triclinic Na2Al4O7 (space group P-1) | r²SCAN | volume 10.2 Å³/atom
orthorhombic Sr2Mg2Ge3 (space group Cmcm) | r²SCAN | volume 24.3 Å³/atom
monoclinic Zn3TeSe2 (space group Cc) | r²SCAN+rVV10 | volume 24.2 Å³/atom
monoclinic YFe3RhAs12 (space group P21/m) | r²SCAN | volume 17.0 Å³/atom